Computed values

crystal & case & method & remark & defect relaxation volume for q = 0 [Å³] & rate of change of formation energy with (001) in-plane biaxial tensile strain at charge 0 [meV/%] & dE_f/dε (uniaxial stress ∥ [100], tensile ε > 0, q = 0) [meV/%] \\
\hline
4H-silicon carbide & Cl–N defect pair ($\mathrm{Cl_{C}}$–$\mathrm{N_{i}}$), charge-state-specific ground-state geometry & DD-r2SCAN & not checked against measurements & 16.5 & -118 & -47 \\